{"formula": "orthorhombic NH₄CoPO₄·H₂O", "sg": "Pnma", "xc": "DFT-HSE06", "sizes of the largest moments within atomic spheres (Co) [μB]": 2.62}
{"formula": "monoclinic Ba2 Co4 O11 Tb2", "sg": "P2", "xc": "DFT-HSE06", "remark": "4f moments left out", "sizes of the largest moments within atomic spheres (Co) [μB]": 2.74, "sizes of the largest moments within atomic spheres (O) [μB]": 0.13}